| Formula | System | Theory | Remark | Binding energy of occupied level 13 counted down from the HOMO, degenerate levels counted once [eV] | Binding energy of occupied level 14 counted down from the HOMO, degenerate levels counted once [eV] |
|---|---|---|---|---|---|
| gaseous MoOI2 | name: diiodooxomolybdenum | G0W0@ωB97X-D3(BJ)//ωB97X-D3(BJ) | not checked against measurements | 21.1 | 28.9 |